formula; case; method; remark; harmonic frequency [cm⁻¹]
α-cristobalite SiO2(101) surface with 4.9 single silanol groups per nm²; band of the Si-O stretch of O bonded to Mo and Si (one mode per cell) at the reacting site after the step O-MoOCl3* + H2O → O-MoOCl2(OH)* + HCl (earlier: MoOCl4 binds at O-H and loses Cl as HCl), 1.6 nm² supercell; PBEsol; "such values missed their lab check in r2SCAN+rVV10; the product may have lower forms"; 987